DFT results

crystal & theory & total energy change from the initial state [eV] \\
\hline
Si: the Si(001) surface with 2 Ge and 3 H added, structure 1edea0 & PBEsol & 0.70 \\